Simulation summary

According to r²SCAN+rVV10 on rescaled rev-vdW-DF2 geometries, the Zr_Sc defect 2.6 Å beneath the Al/Sc-terminated (111) surface of Al₃Sc (remark: the same calculation in rev-vdW-DF2 missed its lab check on pure metals) has a substitution energy (Zr taken from solid Zr, Sc returned to solid Sc) of -0.26 eV and a segregation energy (from the like site 4.9 Å deep, negative if this site is favored) of -0.02 eV.
At the BEEF-vdW on rescaled rev-vdW-DF2 geometries level, P_Cu in the outermost atomic layer of Cu(111) (remark: the same calculation in rev-vdW-DF2 missed its lab check on pure metals) shows a substitution energy (P taken from gaseous PH3 minus 3/2 H2, Cu returned to solid Cu) of -0.68 eV and a segregation energy (from the like site 4.1 Å deep, negative if this site is favored) of -0.72 eV.
At the BEEF-vdW on rescaled rev-vdW-DF2 geometries level, Ga substituting for one Al atom at a depth of 1.1 Å in Al-terminated Al₃Ta(110) (remark: the same calculation in rev-vdW-DF2 missed its lab check on pure metals) shows a substitution energy (Ga taken from gaseous GaH3 minus 3/2 H2, Al returned to solid Al) of -1.27 eV and a segregation energy (from the like site 4.0 Å deep, negative if this site is favored) of -0.04 eV.
According to BEEF-vdW on rescaled rev-vdW-DF2 geometries, Al in place of one Ti atom 1.0 Å below the Si-terminated C49-TiSi2(021) surface (axes a < c < b, Al relaxes off the site) (remark: the same calculation in rev-vdW-DF2 missed its lab check on pure metals; the real surface would probably be partly covered by its own adatoms) has a substitution energy (Al taken from solid Al, Ti returned to solid Ti) of 2.14 eV.